Calculated properties

Formula  Symmetry  Case  Theory  Result
ordered GaSb0.25P0.75  P-43m  -  optB88-vdW  maximum zone-centre vibrational frequency of the computational cell 323.8 cm^-1; mixing energy relative to GaSb and GaP in the F-43m structure 57.97 meV/atom
ordered CdTe0.75S0.25  P-43m  -  PET-MAD-S 1.6 (machine-learned potential)  maximum zone-centre vibrational frequency of the computational cell 228.1 cm^-1; mixing energy relative to CdTe and CdS in the F-43m structure 26.52 meV/atom
MoWO6  P4mm  -  PET-OMat-S (machine-learned potential)  maximum zone-centre vibrational frequency of the computational cell 962.6 cm^-1
Cl6CrV  -  2D form  DFT-PBEsol  maximum zone-centre vibrational frequency of the computational cell 376.8 cm^-1; highest spin magnetic moment among all atomic sites 2.719 μ_B
Al5InN6  P31m  -  DFT-PBEsol  maximum zone-centre vibrational frequency of the computational cell 751.2 cm^-1; mixing energy relative to AlN and InN in the P63mc structure 19.11 meV/atom
ordered Ta0.75Nb0.25P  C2  -  DFT-PBEsol  maximum zone-centre vibrational frequency of the computational cell 415.6 cm^-1; mixing energy relative to NbP and TaP in the I41md structure -1.173 meV/atom
HfO9Pb3TiZr  Pm  -  MACE-MPA-0+D3(BJ) (machine-learned potential)  maximum zone-centre vibrational frequency of the computational cell 793.5 cm^-1
Na2TaVO6  R3  -  DFT (LDA)  maximum zone-centre vibrational frequency of the computational cell 937.3 cm^-1